Calculated properties

1. monoclinic K3La2S6Sc [C2/m]: r2SCAN+rVV10 hole mass (along a) 1.0 m_e, hole mass (along b) 1.0 m_e, hole mass (normal to the ab plane) 4.2 m_e
2. orthorhombic AsBa2MgSb [Cmc2_1]: r2SCAN+rVV10 hole mass (along a) 0.45 m_e, hole mass (along b) 0.77 m_e, hole mass (along c) 1.0 m_e
3. orthorhombic BaSn4Te5 [Immm]: r2SCAN+rVV10 hole mass (along b) 0.087 m_e, hole mass (along a) 0.13 m_e, hole mass (along c) 0.25 m_e
4. triclinic C18H18SiSn [P-1]: r2SCAN+rVV10 hole mass (at 20° from b) 6.2 m_e, hole mass (at 11° from [1−11]) 13 m_e, hole mass (at 6° from [10−1]) 20 m_e
5. tetragonal Ca3Mg2O12V3 [I4_1/acd]: r2SCAN+U hole mass (in the ab plane) 13 m_e, hole mass (along c) 13 m_e
6. monoclinic Ca2O6PuSc [P2_1/c]: DFT-r2SCAN hole mass (at 25° from [101]) 4.6 m_e, hole mass (along b) 7.3 m_e, hole mass (at 11° from [10−1]) 20 m_e
7. monoclinic B4Mo3O12Pb [C2]: r2SCAN+U hole mass (at 6° from c) 6.3 m_e, hole mass (along b) 15 m_e, hole mass (at 6° from the normal to the bc plane) 19 m_e
8. monoclinic Br2Cl4K2Nb [C2/m]: r2SCAN+rVV10 hole mass (at 14° from the normal to the bc plane) 1.4 m_e, hole mass (along b) 2.0 m_e, hole mass (at 14° from c) 2.6 m_e
9. monoclinic Cs2F2I4Ti [C2/m]: r2SCAN+rVV10 hole mass (at 15° from [101]) 1.1 m_e, hole mass (at 23° from [10−1]) 2.2 m_e, hole mass (along b) 2.6 m_e
10. C14H11Cl2NO [Cc]: r2SCAN+rVV10 hole mass (along c) 1.5 m_e, hole mass (along b) 2.5 m_e
11. monoclinic CsGeS3Sc [P2_1/m]: r2SCAN+rVV10 hole mass (along b) 0.59 m_e, hole mass (along [101]) 1.1 m_e, hole mass (at 12° from [10−1]) 44 m_e
12. triclinic C8H12FNO4S [P-1]: r2SCAN+rVV10 hole mass (at 4° from a) 3.3 m_e, hole mass (at 6° from the normal to the ab plane) 10 m_e